Simulation summary

HSE06 run on YScN₂(1 1 0) surface [P4/mmm, no. 123], film thickness 11.8 Å finished: VBM depth below vacuum = 3.77 eV
AM05 run on marcasite-type OsP2 [Pnnm], (010) surface, 11.8 Å film finished: VBM depth below vacuum = 5.23 eV
MS2 run on rock-salt MgS [Fm-3m], (001) surface, 12.9 Å film finished: VBM depth below vacuum = 5.68 eV
PBE+rVV10L run on B1 NaCl(1 1 0) surface, film thickness 10.1 Å finished: VBM depth below vacuum = 6.23 eV; vs experiment: NaCl (Fm-3m): ionisation energy 8.54 eV (photoelectric threshold)